CsH2F3 in #19
functional: r2SCAN meta-GGA
elastic constant (C44): 3.4 GPa
elastic constant (C55): 4.6 GPa
elastic constant (C66): 4.4 GPa

La4RhIn12 in #229
functional: r2SCAN meta-GGA
elastic constant (C11): 115 GPa
elastic constant (C12): 37.4 GPa
elastic constant (C44): 41.0 GPa

Pd7SnP2 in #139
functional: r2SCAN meta-GGA
elastic constant (C11): 233 GPa
elastic constant (C12): 157 GPa
elastic constant (C13): 121 GPa
elastic constant (C33): 256 GPa
elastic constant (C44): 52.1 GPa
elastic constant (C66): 18.7 GPa

Ga2Se5 in I4/m
functional: r²SCAN+rVV10
elastic constant (C11): 64.4 GPa
elastic constant (C12): -3.0 GPa
elastic constant (C13): 15.4 GPa
elastic constant (C33): 103 GPa
elastic constant (C44): 23.2 GPa
elastic constant (C66): 24.3 GPa

Zr3O3N2 in Cm
functional: r2SCAN meta-GGA
elastic constant (C44): 108 GPa
elastic constant (C55): 81.9 GPa
elastic constant (C66): 32.0 GPa
elastic constant (C15): 6.3 GPa
elastic constant (C25): 2.8 GPa
elastic constant (C35): 0.7 GPa

Gd2CuO4 in Cmce
functional: r2SCAN meta-GGA
elastic constant (C11): 211 GPa
elastic constant (C12): 46.9 GPa
elastic constant (C13): 49.2 GPa
elastic constant (C22): 341 GPa
elastic constant (C23): 77.0 GPa
elastic constant (C33): 345 GPa

monazite-type neodymium arsenate
functional: r2SCAN meta-GGA
elastic constant (C11): 223 GPa
elastic constant (C12): 55.6 GPa
elastic constant (C13): 72.0 GPa
elastic constant (C22): 211 GPa
elastic constant (C23): 78.8 GPa
elastic constant (C33): 195 GPa

Sc2CrRu5B2 in P4/mbm
functional: r2SCAN meta-GGA
elastic constant (C11): 382 GPa
elastic constant (C12): 200 GPa
elastic constant (C13): 153 GPa
elastic constant (C33): 437 GPa
elastic constant (C44): 112 GPa
elastic constant (C66): 121 GPa

La2InGaSe5 in #36
functional: r²SCAN+rVV10
elastic constant (C44): 1.8 GPa
elastic constant (C55): 40.4 GPa
elastic constant (C66): 0.0 GPa

Cu4Zn in I4/m
functional: r2SCAN meta-GGA
elastic constant (C16): -32.9 GPa

Mn2FeIr in I-4m2
functional: r2SCAN meta-GGA
elastic constant (C11): 219 GPa
elastic constant (C12): 107 GPa
elastic constant (C13): 137 GPa
elastic constant (C33): 221 GPa
elastic constant (C44): 124 GPa
elastic constant (C66): 126 GPa

LiBr·H2O in Cmcm
functional: r2SCAN meta-GGA
elastic constant (C44): 16.4 GPa
elastic constant (C55): 15.9 GPa
elastic constant (C66): 11.6 GPa

Hf6PdAs2 in #189
functional: r2SCAN meta-GGA
elastic constant (C11): 244 GPa
elastic constant (C12): 98.5 GPa
elastic constant (C13): 99.0 GPa
elastic constant (C33): 215 GPa
elastic constant (C44): 95.5 GPa

hardystonite (Ca2ZnSi2O7)
functional: r2SCAN meta-GGA
elastic constant (C11): 160 GPa
elastic constant (C12): 93.4 GPa
elastic constant (C13): 57.2 GPa
elastic constant (C33): 167 GPa
elastic constant (C44): 28.0 GPa
elastic constant (C66): 61.6 GPa

Ca2NiSi2 in C2/m
functional: r2SCAN meta-GGA
elastic constant (C46): -3.9 GPa

ZnCo(PO4)(OH) in #2
functional: r²SCAN+U
elastic constant (C11): 131 GPa
elastic constant (C12): 39.1 GPa
elastic constant (C13): 38.9 GPa
elastic constant (C22): 143 GPa
elastic constant (C23): 31.6 GPa
elastic constant (C33): 77.7 GPa

RuPd3As2 in #72
functional: r2SCAN meta-GGA
elastic constant (C11): 216 GPa
elastic constant (C12): 109 GPa
elastic constant (C13): 84.9 GPa
elastic constant (C22): 279 GPa
elastic constant (C23): 120 GPa
elastic constant (C33): 221 GPa

AgRuF5 in #15
functional: r2SCAN meta-GGA
elastic constant (C44): 13.5 GPa
elastic constant (C55): 25.5 GPa
elastic constant (C66): 6.5 GPa
elastic constant (C15): 5.1 GPa
elastic constant (C25): -4.4 GPa
elastic constant (C35): 7.7 GPa

Au3In2Sn2 in C2/m
functional: r2SCAN meta-GGA
elastic constant (C46): 15.8 GPa

ScRh3C in #221
functional: r2SCAN meta-GGA
elastic constant (C11): 378 GPa
elastic constant (C12): 159 GPa
elastic constant (C44): 85.9 GPa

V2FeRh3 in #65
functional: r2SCAN meta-GGA
elastic constant (C11): 297 GPa
elastic constant (C12): 169 GPa
elastic constant (C13): 178 GPa
elastic constant (C22): 303 GPa
elastic constant (C23): 164 GPa
elastic constant (C33): 353 GPa

MgCr2Ge4O12 in #5
functional: r²SCAN+U
elastic constant (C46): -15.6 GPa

PbNiCo3O8 in C2/m
functional: r²SCAN+U
elastic constant (C46): 6.3 GPa

SrPO3F (strontium monofluorophosphate) in #14
functional: r2SCAN meta-GGA
elastic constant (C11): 119 GPa
elastic constant (C12): 32.1 GPa
elastic constant (C13): 24.2 GPa
elastic constant (C22): 151 GPa
elastic constant (C23): 37.0 GPa
elastic constant (C33): 98.2 GPa